Simulation summary

Calculations on the aqueous conversion of [MoO3Cl2(H2O)]²⁻ (distorted octahedral, singlet) to [MoO2Cl2(OH)2]²⁻ (octahedral, singlet) (mass-balanced with liquid-phase water) with LC-ωPBE-D3(BJ)/SMD//B3LYP-D4 with no outer waters (remark: not checked against measurements) yield a standard Gibbs free energy change at 25 °C of -3.7 kJ/mol.

Calculations on the aqueous conversion of [WO2(O2)(OH)]⁻ (trigonal bipyramidal, singlet, ligand bound by 2 O) to [WO2(O2)(OH)(H2O)]⁻ (octahedral, singlet, ligand bound by 2 O) (balanced by liquid water; ligand, in any protonation state: peroxide) with ωB97M-V/SMD//B3LYP-D4 with 12 explicit outer waters and a learned potential's vibrations (remark: not checked against measurements; unsure by about 10 kJ/mol) yield a standard Gibbs free energy change at 25 °C of 11.0 kJ/mol.